hydroxylated α-Al₂O₃(0001) with a bridging OH density of 15.3 nm⁻², band of the bend of OH bonded to two Al (the 3rd highest in wavenumber of 4 such; 2 modes per cell) at the reacting site before the step O-H* + SiMe3Cl → O-SiMe3* + HCl, computational cell 1.4 nm² in area; HSE06-D3(BJ) (remark: such values missed their lab check in r2SCAN+rVV10; less sure, as it couples to atoms that were held); harmonic wavenumber (intensity-weighted mean): 819 cm-1